AgAu2Cd4 in R-3m by r2SCAN meta-GGA -> Ag 4d partial density of states at the Fermi level per eV per Ag atom 0.033, Au 5d partial density of states at the Fermi level per eV per Au atom 0.048, Cd 4d partial density of states at the Fermi level per eV per Cd atom 0.005